DFT results

compound; functional; remark; fragmentation energy at 0 K [eV]
gas-phase dissociation VCl3(NHMe)⁺ → VCl2(NHMe) + Cl⁺; ωB97M-V//ωB97X-D3(BJ); "not checked against measurements; the double hybrid and the other functionals disagree; the ion is at best metastable"; 7.46
the gas-phase dissociation AlH(iPr)⁺ → Al(iPr)⁺ + H; ωB97M-V//ωB97X-D3(BJ); not checked against measurements; 2.72